{"compound": "orthorhombic Tm2SnS5", "space_group": "Imm2", "method": "r2SCAN", "mass density [g/cm^3]": 5.04, "ΔE vs. competing phases [meV per atom]": 31}
{"compound": "AlN", "space_group": "Pbam", "method": "r2SCAN", "mass density [g/cm^3]": 3.25, "ΔE vs. competing phases [meV per atom]": 15, "crystal binding energy relative to isolated atoms [eV per atom]": 5.81, "lab value": "AlN (P63mc): cohesive energy 267.8 kcal/mol; AlN (hexagonal, P63mc): density 3.26 g/cm³ (theoretical)"}
{"compound": "monoclinic PaZr5N6", "space_group": "C2/m", "method": "r2SCAN", "mass density [g/cm^3]": 8.46, "ΔE vs. competing phases [meV per atom]": 29, "crystal binding energy relative to isolated atoms [eV per atom]": 7.18, "D(EF) [per eV per atom]": 0.41}
{"compound": "orthorhombic MgAl5", "space_group": "Cmcm", "method": "optB86b-vdW", "mass density [g/cm^3]": 2.53, "ΔE vs. competing phases [meV per atom]": 33, "D(EF) [per eV per atom]": 0.41}
{"compound": "Zr2Ir", "space_group": "I4/mcm", "method": "r2SCAN", "mass density [g/cm^3]": 10.19, "ΔE vs. competing phases [meV per atom]": 33, "crystal binding energy relative to isolated atoms [eV per atom]": 6.90, "D(EF) [per eV per atom]": 0.97}
{"compound": "rhombohedral Si2B3O7N", "space_group": "R32", "method": "r2SCAN", "mass density [g/cm^3]": 2.41, "crystal binding energy relative to isolated atoms [eV per atom]": 6.56}
{"compound": "GeSiC2", "space_group": "P-4m2", "method": "r2SCAN+rVV10", "mass density [g/cm^3]": 4.69, "ΔE vs. competing phases [meV per atom]": 175, "crystal binding energy relative to isolated atoms [eV per atom]": 6.06}
{"compound": "FeRuP8", "space_group": "P-1", "method": "r2SCAN", "mass density [g/cm^3]": 4.35, "ΔE vs. competing phases [meV per atom]": 205, "crystal binding energy relative to isolated atoms [eV per atom]": 4.04}
{"compound": "rhombohedral FeW6O12", "space_group": "R3", "method": "r2SCAN", "mass density [g/cm^3]": 9.12, "ΔE vs. competing phases [meV per atom]": 48, "crystal binding energy relative to isolated atoms [eV per atom]": 6.50}
{"compound": "tetragonal ZnBe7O8", "space_group": "P-4m2", "method": "r2SCAN", "mass density [g/cm^3]": 3.62, "ΔE vs. competing phases [meV per atom]": 47, "crystal binding energy relative to isolated atoms [eV per atom]": 5.94}
{"compound": "tetragonal AlHf2TaO8", "space_group": "I-42m", "method": "PBEsol", "mass density [g/cm^3]": 9.29, "ΔE vs. competing phases [meV per atom]": 70}
{"compound": "CoAsTe", "space_group": "P21/c", "method": "r2SCAN+rVV10", "mass density [g/cm^3]": 7.94, "ΔE vs. competing phases [meV per atom]": -3, "crystal binding energy relative to isolated atoms [eV per atom]": 3.77}